Calculated properties

SrMgAg5 (I-4m2) by r2SCAN meta-GGA -> stiffness coefficient c11 94.5 GPa, stiffness coefficient c12 63.4 GPa, stiffness coefficient c13 40.3 GPa, stiffness coefficient c33 116 GPa, stiffness coefficient c44 19.2 GPa, stiffness coefficient c66 25.3 GPa